{"formula": "Li4AgF5", "sg": "R-3m", "case": "+3% biaxial strain in the (0001) plane", "xc": "PET-MAD-S 1.6 (machine-learned potential)", "energy relative to the unstrained structure [meV atom⁻¹]": 7.634, "avg. in-plane stress (+ = tension) [GPa]": 4.176}